| crystal | symmetry | functional | remark | result |
|---|---|---|---|---|
| Ba₂S₅W | #107 | r2SCAN+rVV10 | - | mean on site force constant (Ba) 53 N/m; mean on site force constant (W) 379 N/m; mean on site force constant (S) 126 N/m |
| Ga₂MnO₈Te | #65 | r2SCAN+U | without LO-TO splitting | highest zone-center phonon frequency 797 cm-1 |